Calculated properties

1. Ge5Si3 in R3m, +0.75% uniaxial strain along [0001]: GFN1-xTB (tight binding) calculated smallest direct gap 0.788 eV
2. W<sub>3</sub>MoS<sub>7</sub>Te, two-dimensional structure: HSE06@PBE (remark: doubtful) conduction band minimum below the vacuum level 3.33 eV